crystal & space group & case & method & remark & result \\
\hline
Sr$_2$Cu & Pnma & (010)-oriented surface, 4.3 Å film & r2SCAN+SOC & doubtful: it includes the strain energy of another functional's geometry & γ$_{surf}$ 0.54 J/m^2 \\
TaNb4Mn5 & P4/mmm & (110) surface, 8.6 Å film & PBEsol & - & DOS within ~0.2 eV of E$_F$ 0.901 states/eV per atom; spin polarization ratio near the Fermi energy -19.38 %; largest on-site spin moment 1.411 Bohr magnetons \\
CsMnTe2 & P-1 & neutral Te vacancy (8-fold site), 32-atom cell, from the pure elements & r2SCAN+rVV10 & doubtful: it includes the strain energy of another functional's geometry & ΔE$_f$ 1.00 eV \\
PtNi$_3$Si$_4$ & P2$_1$/m & - & SevenNet-0 (machine-learned potential) & - & mean atomic volume 13.0 A^3/atom \\
Ta$_5$Au & Cmmm & (100)-oriented surface, 5.1 Å film & PBEsol & - & DOS within ~0.2 eV of E$_F$ 1.096 states/eV per atom \\
Ti$_6$Sn$_2$O & Fm$\bar{3}$m & (111)-oriented surface, 19.1 Å film & r2SCAN+D3(BJ) & - & γ$_{surf}$ 2.06 J/m^2 \\
TaZrS$_4$ & P2/m & Ta$_{i}$ (q = 0) center, 24-atom cell, from the pure elements & r2SCAN+D3(BJ) & - & ΔE$_f$ -0.29 eV \\
Pt$_2$Ag$_3$ & R$\bar{3}$m & Cd$_{Ag}$ center (next to 6 Ag and 6 Pt), 1 in 21 & rev-vdW-DF2 & doubtful: it includes the strain energy of another functional's geometry & substitutional energy -0.47 eV \\
TiIrZn$_2$ & F$\bar{4}$3m & (110)-oriented surface, 6.5 Å film & optB88-vdW & doubtful: the cell's symmetry or starting geometry may have kept it from a lower structure & work function φ 4.66 eV \\
Sr2RhGa6 & P-3m1 & - & WC & doubtful: it includes the strain energy of another functional's geometry & heat of formation -0.52 eV atom⁻¹ \\
CoPtNi5 & R3m & - & PET-OMat-S (machine-learned potential) & - & elastic stiffness coefficient c$_{44}$ 78.15 GPa; Poisson's ratio (Hill) 0.303; v$_L$ (polycrystal) 5.495 km/s; aggregate shear-wave velocity V$_S$ 2.922 km/s; θ$_D$ from elastic constants 427.8 K \\
Pt$_2$ZnSi$_2$ & C2/m & (110)-oriented surface, 4.1 Å film & PBEsol & - & DOS within ~0.2 eV of E$_F$ 0.490 states/eV per atom \\
Y4PtIn3 & P4/mmm & - & PET-OMAD-S (machine-learned potential) & - & arithmetic mean of the Voigt and Reuss shear moduli 26.06 GPa; Young's modulus (Voigt–Reuss–Hill average) 69.18 GPa; elastic stiffness coefficient c$_{11}$ 92.56 GPa; elastic stiffness coefficient c$_{12}$ 44.80 GPa; elastic stiffness coefficient c$_{13}$ 61.61 GPa; elastic stiffness coefficient c$_{33}$ 79.46 GPa \\
SrPtAs & I4$_1$md & (100)-oriented surface, 12.8 Å film & HSE06 & doubtful: it includes the strain energy of another functional's geometry & γ$_{surf}$ 0.94 J/m^2 \\
YCuSi & P63/mmc & (11-20) surface, 10.2 Å film & r2SCAN+D3(BJ)-ATM & - & DOS within ~0.2 eV of E$_F$ 0.357 states/eV per atom \\
Zr$_4$Ta$_2$Si$_5$ & C2/m & - & SCAN & doubtful: it includes the strain energy of another functional's geometry & heat of formation -0.38 eV atom⁻¹ \\
MgLa$_2$SnO$_6$ & R$\bar{3}$ & - & PBEsol & - & computed bandgap energy 4.20 eV \\
Mg$_2$ZnNiO$_4$ & Cmmm & - & MACE-MPA-0 (machine-learned potential) & not the ground state & aggregate shear-wave velocity V$_S$ 4.364 km/s; θ$_D$ from elastic constants 675.4 K \\
Ca6ZrSe8 & Fm-3m & neutral H interstitial, 30-atom cell & vdW-DF-cx & doubtful & net spin magnetization integrated over the cell 0.450 Bohr magnetons; largest on-site spin moment 0.125 Bohr magnetons \\
rock-salt yttrium monoselenide & - & Te$_{Se}$ center, 1 in 27 & PBEsol & - & DOS within ~0.4 eV of E$_F$ 0.455 states/eV per atom \\
HRhS2 & Pmn21 & sheet, 3 layers & rVV10 & - & directionally averaged hole effective mass (harmonic mean) 1.114 m_e \\
Pd5Ni & R32 & (10-10) surface, 5.4 Å film & r2SCAN & - & DOS within ~0.2 eV of E$_F$ 1.112 states/eV per atom; spin polarization ratio near the Fermi energy -64.23 %; largest on-site spin moment 1.331 Bohr magnetons \\
Fe8Ir & I4/mmm & (100) surface, 8.5 Å film & PET-OMat-S (machine-learned potential) & - & γ$_{surf}$ 2.55 J/m^2 \\
Si$_2$GeO$_6$ & C2 & - & PBEsol & - & arithmetic mean of the Voigt and Reuss shear moduli 33.09 GPa; Young's modulus (Voigt–Reuss–Hill average) 75.68 GPa; formation energy referenced to the P3221 phases of SiO$_2$ and GeO$_2$ 10.22 meV atom⁻¹; v$_L$ (polycrystal) 5.008 km/s; aggregate shear-wave velocity V$_S$ 3.231 km/s; θ$_D$ from elastic constants 448.1 K \\
PtNiCu3 & Imm2 & (010) surface, 7.0 Å film & r2SCAN & - & DOS within ~0.2 eV of E$_F$ 0.816 states/eV per atom \\
magnesium boron nitride & P4/mmm & (110)-oriented surface, 10.9 Å film & LDA & - & CBM depth below vacuum 3.54 eV \\
Ti$_2$GaGe$_3$ & Amm2 & V$_{Ti}$ (q = 0) center (site 1 of 2), 54-atom cell & r2SCAN & - & avg. 1NN radial relaxation around the defect (+ outward, − inward) -0.068 angstrom; largest displacement of a host atom 0.123 angstrom \\
Cd6SSe5 & P31m & (10-10) surface, 19.2 Å film & PBEsol & - & valence band maximum below the vacuum level 5.74 eV \\
TiSiO4 & - & (010) film, about 9 Å thick (on the ordered crystal's own axes), with S for the outermost O & HISS & - & CBM depth below vacuum 5.60 eV \\
SnGe$_2$ & C2/m & (100)-oriented surface, 6.3 Å film, hydrogen-capped & PBEsol & - & CBM depth below vacuum 3.85 eV \\
MgZnSn$_3$O$_8$ & Cm & V$_{Sn}$ (q = 0) center (site 2 of 2), 26-atom cell, from the pure elements & r2SCAN & - & ΔE$_f$ 11.08 eV \\
AuCu$_3$ & P6$_3$/mmc & Cu$_{Au}$ (q = 0) center, 24-atom cell & r2SCAN & - & avg. 1NN radial relaxation around the defect (+ outward, − inward) -0.060 angstrom; largest displacement of a host atom 0.065 angstrom \\